With PBE, we obtain for Fe2CoAl (P4/mmm) a computed VBM–CBM gap of 0.00 eV. Calculations on a (111)-cut slab of Ni (about 14 Å thick) with AM05 yield a computed VBM–CBM gap of 0.00 eV.